Computed values

With vdW-DF2, we obtain for AlInGa2S4Se2 (P1) a formation energy of -0.81 eV/atom. With MS2, we obtain for Ni4Al3In5 (P-43m) (remark: doubtful: it includes the strain energy of another functional's geometry) a formation energy of -0.20 eV/atom. Calculations on ZrTi5N6 (P-3m1) with rVV10 (remark: doubtful: it includes the strain energy of another functional's geometry) yield a formation energy of -1.75 eV/atom. Calculations on Th3Se3H3IBr2 (Cm) with MS0 (remark: doubtful: it includes the strain energy of another functional's geometry) yield a formation energy of -1.46 eV/atom. With MACE-MPA-0 (machine-learned potential), we obtain for BaCuSn (P63/mmc) a formation energy of -0.37 eV/atom. Calculations on MgTiPt2 (P4/mmm) with PET-OMat-S (machine-learned potential) yield a formation energy of -0.89 eV/atom. With MS1, we obtain for Ru2PtNi (Pmm2) (remark: doubtful: it includes the strain energy of another functional's geometry) a formation energy of 0.01 eV/atom. With HSE06 hybrid DFT, we obtain for NiAu2Si (I4/mmm) a formation energy of 0.14 eV/atom.